DFT results

We ran DD-PBE0 on interstitial H in amorphous In-Hf-Zn oxide (In:Hf:Zn = 3:1:2) (mean over samples) (remark: a learned potential made the glass; not checked against measurements) and found that its +1/-1 charge-state transition level measured downward from the CBM (each charge at its preferred site, non-hydride configurations excluded at -1) is -0.31 eV.
When B on O's site in tetragonal BaTiO3 [P4mm] (on the 1b site with 2 Ti neighbours at a mean 2.05 Å) is calculated with DD-RSH-CAM (remark: the perfect host is probably unstable at 0 K; not converged with the cell's size; a charge may not be stable), the E_c − ε(3+/2−) is 0.34 eV and the E_c − ε(2−/3−) is 0.19 eV.
When interstitial hydrogen in amorphous indium–gallium–tin–zinc oxide, In:Ga:Sn:Zn = 2:1:1:2 (averaged over sites) is calculated with HISS (remark: a learned potential made the glass; not checked against measurements; some of its traps are shallow in r2SCAN, and may ionise in a larger cell), the E_c − ε(+/−) is -0.53 eV and the depth of the ε(+1/-1) transition level below the CBM, after any downhill hop at each charge is -0.54 eV.
When interstitial O in amorphous In-Ga-Zn oxide (In:Ga:Zn = 1:4:1) (at a site where it rests at charge 0 as a peroxide ion, with O bonded to Ga at 1.94 Å, In at 2.22 Å, and O bonded to Ga at 1.93 Å, Ga at 2.27 Å) is calculated with r2SCAN meta-GGA (remark: a learned potential made the glass; not checked against measurements, and a related check on crystals missed; a single hole may be bound too weakly; one site in one model; a lower form of another sort isn't counted), the E_c − ε(0/−) is 1.22 eV, the E_c − ε(−/2−) is 1.61 eV, the ε(0/−) − E_v is 0.72 eV and the ε(−/2−) − E_v is 0.34 eV.
We ran HSE06 (relaxed in HSE06) on H interstitial in an amorphous Sn-Zn mixed oxide (Sn:Zn = 1:1 by moles of metal) (model 2 (155 atoms/cell)) (remark: a learned potential made the glass; not checked against measurements; the RPA puts such levels lower in energy) and found that its E_C − ε(+1/-1) with each charge state at its lowest-energy site is -0.50 eV.
We ran r2SCAN meta-GGA on H interstitial in amorphous In-Sn-Zn-O (In:Sn:Zn = 1:1:1) (model 1 (150 atoms/cell)) (remark: a learned potential made the glass; not checked against measurements; the RPA puts such levels lower in energy; the trap may ionise in a larger cell) and found that its E_C − ε(+1/-1) with each charge state at its lowest-energy site is -1.21 eV.
We ran r2SCAN+rVV10 with HSE06 band edges + a hydrogenic model with r2SCAN's band mass on a Cu atom occupying a Sb lattice site in monoclinic BiSbTe3 [P2/m] (chemically ordered alloy) (remark: an unsure finite-size correction; spin-orbit coupling matters here, and is left out; less sure for a partly filled d or f shell; this method missed its lab check) and found that its E_c − ε(0/−) is 0.60 eV, its ε(−/2−) − E_v is 0.00 eV and its E_c − ε(−/2−) is 0.60 eV.
When a Ti interstitial in CuAu-I AlAs2Ga (chemically ordered alloy) is calculated with DD-RSH-CAM (remark: a lower state may be missing; a less sure level; less sure for a partly filled d or f shell; this method missed its lab check), the E_c − ε(+/0) is 0.05 eV.